rev-vdW-DF2//r2SCAN+rVV10 run on clean W(110) surface, reaction SiH3(NiPr2) → SiH2(NiPr2)* + H* (SiH3(NiPr2) = (diisopropylamino)silane) at a full inhibitor layer of (dimethylamino)trimethylsilane (bound by SiMe3(NMe2) → SiC5H14N* + ½ H2; 2.0 per nm²), surface cell area 1.48 nm² (remark: not checked against measurements; other bonds change too; the inhibitors move aside, over an unknown barrier) finished: final-state energy with products adsorbed, relative to reactants at infinite separation = -2.33 eV
DFT-PBEsol run on wurtzite GaN with Sr on 8.33% of the cation sites and Ti on 8.33% of the cation sites, stress-free, one quasi-random Ga40Sr4Ti4N48 cell (remark: not checked against measurements) finished: static dielectric constant perpendicular to c at fixed strain = 11.83, static dielectric constant along c at fixed strain = 14.12
RPBE run on Br2 adsorbate on a clean NiSi(010) substrate, space group Pnma (No. 62, standard setting), b shortest, coverage 0.89 per nm², reacted: split into 2 × Br (on Si), 1 Br-Br bond opened (remark: not checked against measurements; the thin slab distorts; the surface is metastable, as it has a lower form) finished: adsorption energy with surface reaction, referenced to the gas-phase molecule (exothermic negative) = -3.47 eV
r2SCAN ΔSCF on r2SCAN+rVV10 geometries run on α-cristobalite SiO2(101) with 4.9 Q³ silanols/nm², C atom (in C4H12NSi; bonded to 3 H and N; one of 2 alike) of the adsorbed product of the step O-H* + SiMe2(NMe2)2 → O-SiMe2(NMe2)* + HNMe2, adsorbed at an areal density of 0.61/nm² (remark: its lab check passed, but had no case like this; the product may have lower forms) finished: C 1s binding energy (referenced to the vacuum level of the adsorbate-free surface, calibrated to one measured line) = 291.25 eV
r2SCAN+rVV10 run on Si2N2O glass, reaction Si-N + HF → Si-F + H-N of one molecule with one Si-N bond, at one 1.73 Å bond picked for a low transition state, with the attacked Si bonded to 3 O and 1 N, and the leaving N to 3 Si at angles of 116° and 123° to the bond, in the product (remark: a learned potential made the glass; the attacked bond doesn't fully break) finished: Bader charge on the attacked Si atom = 3.24 e, Bader charge on the leaving N atom = -2.04 e, Bader charge q of the F from the incoming molecule = -0.88 e, partial charge (Bader) on the transferred H = 0.50 e
DFT-r2SCAN run on tantalum disilicide (P6_222), free-standing 0.44 nm thick (0001) film, 2 ML thick (remark: not checked against measurements) finished: energy per atom relative to the bulk crystal at 0 K = 0.946 eV per atom, (E − E_bulk)/A at 0 K (A the nominal surface area) = 2.30 J/m^2
DFT-HSE06 run on monoclinic hafnium oxide (P2_1/c), Ni-for-Hf substitution (NiHf), charge +2, spin 1, about C1 symmetry, nucleus: O with 3 Hf at 2.02 to 2.18 Å, 2.76 Å from the atom with the most spin (remark: a lower, rearranged state exists) finished: ¹⁷O isotropic hyperfine coupling constant = -4.86 MHz, A_dip(¹⁷O) (A∥ = A_iso + 2A_dip) = -4.02 MHz, Voronoi spin population of the atom = 0.047 electrons, s contribution to the site's PAW-sphere spin magnetisation = 0.002 electrons, site-projected net spin of p character (PAW sphere) = 0.043 electrons
a collision-limit estimate on ωB97M(2)//PBE0-D3(BJ) run on gas-phase reaction GaMe2(OCH2CF3) → GaMe2 + OCH2CF3 (remark: not checked against measurements) finished: log10 k∞ (s⁻¹), upper bound, 200 °C = -27.6, log10 k∞ (s⁻¹), upper bound, 300 °C = -19.3, log10 k∞ (s⁻¹), upper bound, 400 °C = -13.5